First-principles data

crystal; space group; system; method; remark; result
Tl2SnMg2Te4 (thallium tin magnesium telluride); C2/m; -; PET-OMAD-S (machine-learned potential); -; B_0 23 GPa
YZr4O9 (yttrium zirconium oxide); P1; at 2.5 GPa; DFT-PBEsol; -; lowest zone-center optical phonon frequency (negative if imaginary) 103.4 cm⁻¹
MgZn4Te5 (magnesium zinc telluride); I-4m2; -; DFT-r2SCAN; -; "lowest zone-center optical phonon frequency (negative if imaginary) 38.63 cm⁻¹; ε_∞ (isotropic average) 7.162; n_∞ (orientational average) 2.676"
intermetallic Rb2In2PbSn; P4mm; applied [001]–[110] shear of +1.8%; DFT-r2SCAN; -; "strain energy 0.252 meV/atom; tangential stress 0.125 GPa"
RbAu2PSe4; I222; -; DFT-HSE06; -; lowest zone-center optical phonon frequency (negative if imaginary) 16.66 cm⁻¹
B2NP; R3m; under biaxial strain of +1.5% in the (0001) plane, other dimensions fixed; DFT-r2SCAN; -; "strain energy 6.620 meV/atom; average in-plane stress (σ_xx + σ_yy)/2 (tensile > 0) 7.821 GPa"
intermetallic VRh2Cu; Ama2; -; DFT-HSE06; -; theoretical electronic band gap 0.00 eV
TiRuRhGe (titanium ruthenium rhodium germanide); F-43m; -; HSE12; -; "density of states N(E) averaged over approximately E_F ± 0.2 eV 0.783 states/eV per atom; average v_F 2.546 10⁵ m/s"
intermetallic TaNbAl6; P4/mmm; -; HISS; -; density of states N(E) averaged over approximately E_F ± 0.2 eV 0.484 states/eV per atom
HgI2Cl; P1; -; PET-MAD-S 1.6+D3(BJ) (machine-learned potential); -; "modulus of rigidity (Hill average) 4.53 GPa; VRH-averaged elastic modulus E 11.78 GPa; ν_VRH 0.301"
FeB2 (iron boride); Pnma; at 15 GPa; DFT-PBEsol; -; "lowest zone-center optical phonon frequency (negative if imaginary) 272.1 cm⁻¹; lattice thermal conductivity at room temperature, averaged over x, y and z 69.69 W m-1 K-1; average lattice thermal conductivity of the isotopically pure crystal at room temperature 72.86 W m-1 K-1"
La4P3Se; I4/mmm; -; vdW-DF; doubtful: it includes the strain energy of another functional's geometry; heat of formation -1.81 eV/atom
Fe3AlSi2 (iron aluminum silicide); P4/mmm; -; DFT-HSE06; -; density of states N(E) averaged over approximately E_F ± 0.4 eV 0.193 states/eV per atom
In4AlGaP2As4; Cm; -0.75% biaxial strain in the (001) plane; PET-MAD-S 1.6+D3(BJ) (machine-learned potential); -; volume 25.0 Å^3/atom
Al3PAs2; I4/mmm; -; DFT-r2SCAN; -; volume 17.5 Å^3/atom
Ga3AlN3As; P3m1; -; r2SCAN-L; -; volume 13.7 Å^3/atom